First-principles data

| Compound | Space group | Case | Functional | Result |
|---|---|---|---|---|
| TiMo | - | thin film exposing the (010) face, ~12 Å thick ({110} of the parent cubic lattice), outermost Ti replaced by Ni | PBE | electronic DOS in a window of about ±0.2 eV centered on the Fermi energy 1.297 states/eV per atom; spin polarisation of the electronic states near the Fermi level 0.16 %; maximum local spin moment 0.298 μB |
| Ga<sub>6</sub>P<sub>5</sub>As | C2 | - | MACE-MPA-0 (machine-learned potential) | enthalpy of formation -0.4 eV per atom |